Computed values

formula; space group; theory; atomic volume [Å³ per atom]
In5AlPSb5; P1; LDA; 31.3